DFT results

TlPF6 (Fm-3m); HSE06; theoretical band gap Eg 7.40 eV
Y2HgO2Cl4 (P21); HSE06; theoretical band gap Eg 4.34 eV
Cs2PbI2Cl2 (I4/mmm); DD-RSH-CAM with spin-orbit coupling; theoretical band gap Eg 3.24 eV; vs lab value: optical gap = 3.04 eV (direct, exciton absorption subtracted, UV-vis diffuse reflectance)
Cr2F5 (Fmmm); PBE; theoretical band gap Eg 1.34 eV
PbS (P4/nmm); HSE06; theoretical band gap Eg 1.11 eV; vs lab value: PbS (phase not stated): band gap = 0.41 eV (bulk value)
MnPtBe4 (F-43m); r²SCAN; theoretical band gap Eg 0.00 eV
Zr2NiAs (Pmmn); r²SCAN; theoretical band gap Eg 0.00 eV
PaNTe (Pmmn); HSE06; theoretical band gap Eg 0.57 eV
Ba2TeBr2Cl (I4/mmm); PBE; theoretical band gap Eg 1.59 eV
NaAuS2 (C2/m); HSE06; theoretical band gap Eg 1.24 eV
NaInSe2 (I4/mcm); an optimally tuned hybrid with spin-orbit coupling; theoretical band gap Eg 2.73 eV
SrVMnB6 (Imm2); r²SCAN; theoretical band gap Eg 0.00 eV
Ca2TiGeO6 (P21/c); HSE06; theoretical band gap Eg 4.88 eV
EuGe (Cmcm); PBE; theoretical band gap Eg 0.00 eV
KLi3Bi (P-3m1); PBE; theoretical band gap Eg 0.00 eV
CsIBr (I4/mmm); HSE06; theoretical band gap Eg 2.92 eV